First-principles data

scheelite ZrGeO₄ by PBE → D_calc 5.86 g/cm^3, E_compound − E_competing phases -8 meV/atom, cohesive energy 6.25 eV per atom